unmodified titanium (0001), ordered monolayer of the thiol C12H26S (R-SH → RS* + ½ H2, R = dodecyl), 2-molecule cell, 5.39 molecules/nm²; BEEF-vdW on rev-vdW-DF2 geometries (remark: not checked against measurements; r2SCAN+rVV10's magnetism here may be an artefact); work function of the uncoated surface 4.53 eV
single cobalt adatom on the (100) surface of copper with quarter-monolayer carbon coverage; r2SCAN+rVV10 (remark: the added element's arrangement is assumed); distance to the nearest Cu atom (at the easiest hop's saddle) 2.40 Å; height above the clean surface's outermost atom (at the easiest hop's saddle) 1.19 Å; Bader charge (at the easiest hop's saddle) 0.42 e; magnitude of its Hirshfeld spin moment (at the easiest hop's saddle) 2.06 μB
amorphous indium gallium zinc oxide with an atomic ratio of In:Ga:Zn = 3:1:1, O vacancy holding one H (charge 0; as H on metal; the missing O was bonded to 3 In; nearest metals In at 2.0 Å, In at 2.1 Å, In at 2.1 Å, Ga at 3.5 Å and In at 3.8 Å); HSE06 on r2SCAN geometries (remark: not checked against measurements; a learned potential made the glass; it may ionize in a larger cell; this form is never the stable one in HSE06); standard deviation of the whole ESR pattern from In, Ga and H hyperfine splittings 516.8 mT; standard deviation of the whole ESR pattern from In, Ga and H hyperfine splittings (without the nucleus that adds most) 33.1 mT; participation ratio of the spin (as a share of a cell of about 170 atoms) 0.030
GaAs, pair made of interstitial H and an As monovacancy, charge 0, Cs symmetry, local vibrational mode: the 3rd highest of 3, a bend or wag of H across its bond to Ga; r2SCAN meta-GGA (remark: the cell may be too small); share of the mode's kinetic energy (on the defect's H) 0.96; angle of the motion from a ⟨111⟩ direction (for the defect's H) 27 degrees
H-terminated Si(100)-(2×1) (one H per dimer atom), surface Si atom (bonded to H and 3 Si, and to Ni of the adsorbate; 0.2 Å below the adsorbate-free surface's top heavy atom) beside the adsorbed product of the step Si-H* + Ni(iPr-amd)2 → Si-Ni(iPr-amd)* + HiPr-amd (iPr-amd = N,N'-diisopropylacetamidinato), adsorbed at an areal density of 0.85/nm²; PBEsol ΔSCF on r2SCAN+rVV10 geometries (remark: its lab check passed, but had no case like this; the product may have lower forms); core-level Si 2p3/2 binding energy (from the vacuum level of the adsorbate-free surface, calibrated to one measured line) 104.15 eV; core-level Si 2p3/2 binding-energy shift (relative to the substrate's own line) 0.16 eV
amorphous indium gallium zinc oxide with an atomic ratio of In:Ga:Zn = 2:1:2, O atom (bonded to 2 In, 1 Ga and 1 Zn at 1.88 to 2.41 Å), pristine, quenched model 7; HSE06 on r2SCAN geometries (remark: such values missed their lab check; a learned potential made the glass); quadrupole coupling C_Q of ¹⁷O 2.87 MHz
ZrN in Fm-3m, substitutional Co on the Zr site at the coherent (111) twin boundary with the mirror plane on the cation layer; r2SCAN meta-GGA; Bader charge of Co (on the site nearest the fault plane) 0.46 e; distance from Co to its nearest atom (on the site nearest the fault plane) 2.03 Å; Bader charge of Co (far from the fault) 0.82 e; distance from Co to its nearest atom (far from the fault) 2.301 Å; relaxation volume (far from the fault) -3.4 Å³
fourth transition state in the aqueous cleavage of the Si-O bond of Si(OSi(OH)3)F2-OSi(OH)3 (a cluster model of SiO2) by acid hydrolysis with H3O⁺, 3 further explicit waters, etchant at 1 mol/L, associative path; at this point: Si-O breaks; ωB97M-V/SMD//B3LYP-D4; Si-O Wiberg bond order (bond to the leaving group) 0.21; intrinsic atomic orbital charge on the central Si 2.03 e; intrinsic atomic orbital charge on the leaving O -0.87 e
monoclinic HfO₂ in P2₁/c, pair made of an O monovacancy and substitutional Mg on the Hf site, 3-fold Hf-coordinated O site, mean distance 2.08 Å, total magnetic moment 1 μB for q = -1 and 0 μB for q = -2, metastable configuration for q = -2; HISS (remark: this method missed its lab check); transition level above valence band (-1/-2) 5.78 eV; transition level below conduction band (-1/-2) 0.80 eV
gas-phase oxidative addition of HBr to Pt(CH₃)₂(CO)₂ to form PtH(CH₃)₂Br(CO)₂; transition-state theory with Eckart tunneling on PBE0-D3(BJ)//ωB97X-D3(BJ) (remark: the same calculation in ωB97M-V missed its lab check on rates; may be far slower at low pressure); log10 of the rate constant in cm³ molecule⁻¹ s⁻¹ (100 °C, high-pressure limit) -27.3; log10 of the rate constant in cm³ molecule⁻¹ s⁻¹ (200 °C, high-pressure limit) -24.3; log10 of the rate constant in cm³ molecule⁻¹ s⁻¹ (300 °C, high-pressure limit) -22.3; log10 of the rate constant in cm³ molecule⁻¹ s⁻¹ (400 °C, high-pressure limit) -20.9
α-cristobalite SiO2(101) with 4.9 NH2 per nm², etch step (*O)3SiF + HF(g) + HF(g) → (*O)2SiF2 + *OH + HF(g) (HF breaking the Si-O back bond, with a second HF as the proton's relay), 1.63 nm² cell; r2SCAN+rVV10 (remark: this method missed its lab check on barriers; a better way to the gas may need less; the surface is metastable, as it has a lower form); overall barrier (largest rise from any state to a later one, desorption included) 1.56 eV
reaction TiCpCl3* → Ti(cyclo[CCHCHCHCH])Cl3* + H* on Si-terminated C54-TiSi2(111) precovered with 3.3 (Cp) per nm², 1.82 nm² surface supercell; harmonic transition-state theory on rev-vdW-DF2 (remark: this method missed its lab check on clean surfaces' barriers; a lower path may have been missed; may be too fast, as any rise to the separated fragments isn't counted); log10 of the forward rate constant in s⁻¹ (200 °C) -5.0; log10 of the forward rate constant in s⁻¹ (300 °C) -2.0; log10 of the forward rate constant in s⁻¹ (400 °C) 0.0; log10 of the reaction probability per collision from the gas (300 °C, if the layer doesn't block it) -14.0
β-Si₃N₄(0001) with a mixed termination of 6.0 NH₂ nm⁻² and 6.0 NH nm⁻², etch step (*N)2(*NH)Si(OCH3) + HCl(g) → (*N)2(*NH)SiCl + CH3OH(g) (HCl replacing OCH3), 1.50 nm² supercell; HSE06-D3(BJ)//r2SCAN+rVV10 with a CCSD(T) cluster correction (remark: not checked against measurements); reaction energy (from the separated reactants to the separated products) 0.11 eV; reaction energy (from the separated reactants to the adsorbed products, before desorption) -0.23 eV; desorption energy of the gaseous product 0.34 eV
bare AlN(10-10) surface, ordered monolayer of the amine C10H6F17N (R-NH2 → RNH2*, R = 1H,1H,2H,2H-perfluorodecyl); optB88-vdW on rev-vdW-DF2 geometries (remark: not checked against measurements; a small difference, which magnifies errors; at one density or more, protons moved, so the layer isn't quite the equation's product); reaction energy per added molecule (on going from 2.16 to 2.59 per nm², negative if favourable) -3.9 eV; reaction energy per added molecule (on going from 2.59 to 3.24 per nm², negative if favourable) -3.6 eV
4H-SiC in P6₃mc, pair made of interstitial C and substitutional vanadium on the Si site, 4H polytype, charge 0, spin 1/2, on the quasi-cubic site of Si, about Cs symmetry, nucleus: Si with 4 C at 1.86 to 1.90 Å, 2.96 Å from the atom with the most spin, mean of 2 alike; HSE06 hybrid DFT (remark: the isotropic part lacks core polarization); isotropic ²⁹Si hyperfine coupling a -31.0 MHz; axial ²⁹Si hyperfine coupling b (A∥ = a + 2b) -2.14 MHz
single Sb adatom at an A step (with a square microfacet) of Rh(111); DFT (PBEsol); distance to the nearest Rh atom (at the step's foot) 2.65 Å; Bader charge (at the step's foot) 0.44 e; magnitude of its Hirshfeld spin moment (at the step's foot) 0.00 μB
(001)-stacked superlattice of perovskite-structured CaTiO₃ and CaZrO₃, alternating blocks of 1 and 1 cation layers, unstressed cell, SG P21; DFT (PBEsol) (remark: not checked against measurements); lowest zone-center optical phonon (40-atom cell, no LO-TO splitting) 74 cm-1; highest zone-center optical phonon (40-atom cell, no LO-TO splitting) 784 cm-1
neutral aqueous hydrolysis of GaCl₂(H₂O)–OGa(OH)₂(H₂O) (a cluster mimicking Ga₂O₃) at the Ga–O bond, hydrolysis in pure H₂O, 3 explicit waters in addition to the reactants; ωB97M-V/SMD//B3LYP-D4 (remark: this method missed its lab check; includes the metal's uptake of water; the metal may hold too few waters; forms with a further bridge, which can be much lower, were left out); Gibbs energy of the reactant complex relative to the separated reactants (25 °C) -3.4 kJ/mol; Gibbs energy of the transition state relative to the separated reactants (Ga-O breaks, 25 °C) 24.6 kJ/mol; Gibbs energy of the product complex relative to the separated reactants (25 °C) 1.9 kJ/mol
MgO, O monovacancy, total magnetic moment 1 μB for q = +1 and 0 μB for q = 0; HSE06 hybrid DFT (remark: such values missed their lab check); relaxation energy (charge +1, from the geometry of charge 0) 1.22 eV; Huang Rhys factor (charge +1, from the geometry of charge 0) 18; effective phonon energy (charge +1, along the +1/0 configuration coordinate) 62 meV; relaxation energy (charge 0, from the geometry of charge +1) 1.20 eV; Huang Rhys factor (charge 0, from the geometry of charge +1) 17; effective phonon energy (charge 0, along the +1/0 configuration coordinate) 63 meV
HfS2 (P-3m1) with V on 4.17% of the Hf sites (6.2×10²⁰ cm⁻³), bulk layered crystal, periodic array of neutral dopants, at the undoped r2SCAN+rVV10 lattice, no spin-orbit coupling; r2SCAN on r2SCAN+rVV10 geometries (remark: not checked against measurements); share of the conduction band edge on V 10 %; spin splitting of the conduction band edge (minority minus majority) -0.090 eV
W(110) (clean surface), surface W atom (bonded to H and 10 W; level with the adsorbate-free surface's top heavy atom; one of 3 alike) beside reacted SiH2 (split into Si (on W) and 2 × H (on W)), adsorbed at an areal density of 0.88/nm²; RPBE ΔSCF on r2SCAN+rVV10 geometries (remark: its lab check passed, but had no case like this; other products may be lower); core-level W 4f7/2 binding energy (from the Fermi level, calibrated to one measured line) 31.18 eV; core-level W 4f7/2 binding-energy shift (relative to the substrate's own line) -0.21 eV
beryllium and tin co-doped zinc blende GaN, 12.5 at.% Be and 12.5 at.% Sn on the cation sublattice, zero pressure, one Ga₃₆Be₆Sn₆N₄₈ SQS; r2SCAN+rVV10 (remark: not checked against measurements); lattice constant a 4.484 Å
a-Ga-Zn-O (cation ratio Ga:Zn = 1:1), Ga atom (bonded to 4 O; 3.79 Å from the defect) at an O vacancy holding two H (charge 0; as two H on metals; the missing O was bonded to 2 Ga and 1 Zn; nearest metals Ga at 1.8 Å, Ga at 2.1 Å, Zn at 2.1 Å, Ga at 3.5 Å and Zn at 3.7 Å); LAK on r2SCAN geometries (remark: such values missed their lab check; a learned potential made the glass); quadrupole coupling C_Q of ⁷¹Ga 21.4 MHz
HfSiO₄ in I4₁/amd, pair made of substitutional Ti on the Hf site and substitutional Al on the Si site, q = +1, S = 1, approximate C1 symmetry; PBEsol on HSE06 geometries; net spin on all the Al atoms -0.01 electrons; net spin on all the Hf atoms -0.02 electrons; net spin on all the O atoms 2.06 electrons; net spin on all the Si atoms -0.01 electrons; net spin on all the Ti atoms -0.03 electrons